Simulation summary

| Compound | Symmetry | Case | Functional | Remark | Result |
|---|---|---|---|---|---|
| amorphous Y2Si2O7 | - | one Ar atom, at one cell's lowest site, centred 2.56 Å from the nearest atom of the undisturbed glass, closest contact Ar to O 2.74 Å, at rest | r2SCAN+rVV10 | a learned potential made the glass | Ar Bader charge -0.02 e; maximum displacement d_max of any glass atom 0.21 angstrom; glass deformation energy E_def 0.15 eV |
| added argon atom in amorphous W2N | - | in one cell, at the most stable site, with nearby atoms N 2.49, W 2.51, N 2.59, N 2.75, N 2.85, N 2.87, W 2.94, W 3.10, W 3.12, W 3.14 Å away | DFT-r2SCAN | a most stable site has a host atom moved to another place, and a lower one may have been missed; a learned potential made the glass | Ar Bader charge -0.08 e; approx. partial volume V_Ar 16.4 Å³; max. displacement u_max of the host atoms (reached by N) 2.35 angstrom |
| hexagonal Ti (titanium) | No. 194 | Ar_{i} diffusion, transition state (highest barrier) for (001) in-plane diffusion, Ar surrounded by 6 Ti, host Ti off its lattice positions | DFT-r2SCAN | - | Bader charge on Ar -0.60 e; QTAIM atomic basin volume of Ar 16.2 Å³ |